formula, space group, theory, result
Ba6Mg7F26, Immm, r2SCAN meta-GGA, crystal density 4.64 g/cm^3
MnSbO2At, P21/m, r2SCAN+rVV10, absolute local spin moment on Mn including SOC 4.03 μB